First-principles data

NbO<sub>8</sub>Ti<sub>2</sub>W (space group No. 65), neutral oxygen monovacancy (V<sub>O</sub>) (next to 1 Nb, 1 Ti and 1 W), 24-atom cell, from the pure elements by PBE (remark: doubtful: it includes the strain energy of another functional's geometry) → formation energy 5.0 eV
(100) matlockite-type ClFSr surface, 6.2 Å film by PBE → mean distance to the nearest neighbour 2.610 Å, distance between the film's outermost nuclei 5.470 Å, shortest distance between two atoms 2.324 Å
MoSi<sub>6</sub>W<sub>2</sub> (space group No. 21), neutral tungsten monovacancy (V<sub>W</sub>), 36-atom cell by PBEsol → mean outward shift of the defect site's first shell of neighbours -0.080 Å, largest shift of a host atom 0.128 Å
δ-WN (space group P-6m2), (11-20) surface, 5.7 Å film by revPBE → work function 4.1 eV; vs experimental value: WN (phase not stated): work function = 5 eV
Ga2O3, (0001) film, about 9 Å thick, with Y for the outermost Ga by PBE → ionization energy 2.6 eV
S<sub>2</sub>Se<sub>2</sub>VW (space group No. 156), neutral selenium on the tungsten site (Se<sub>W</sub>), 24-atom cell, from the pure elements by PBE (remark: doubtful: it includes the strain energy of another functional's geometry) → formation energy 5.8 eV
AgAlCl4 (space group C2/m) by PET-OMat-S+D3(BJ) (machine-learned potential) → shear modulus (Hill average) 8.02 GPa, Young's modulus (Hill average) 21.35 GPa
(001) α-cristobalite silica surface, 5.1 Å film by PBE → electron affinity 4.1 eV; vs experimental value: SiO2 (amorphous): electron affinity = 0.9 eV (298 K)
BiSbSnTe<sub>4</sub> (space group No. 160), freestanding sheet, 2 layers by rVV10 → hole mass (harmonic mean over directions) 0.462 m_e
CdScInO4 (space group R3m), (11-20) surface, 7.0 Å film by HSE06+D3(BJ) → electron affinity 3.7 eV
ordered Cd<sub>0.5</sub>Zn<sub>0.5</sub>S<sub>0.75</sub>Se<sub>0.25</sub> (space group No. 156), aluminum-on-cadmium substitution (Al<sub>Cd</sub>) (next to 1 S and 3 Se), 1 in 8 by PBEsol → lattice constant a 3.970 Å, lattice constant c 13.23 Å, mean distance from the doped site to its 4 nearest neighbours 2.387 Å, change in volume per atom -0.060 %
Sc2ZnSnO6 (space group R3), N substituting for O (site 2 of 2), 8.33% N by PBEsol → lattice constant a 5.340 Å, lattice constant c 14.26 Å, mean distance from the doped site to its 4 nearest neighbours 2.169 Å, change in volume per atom 0.819 %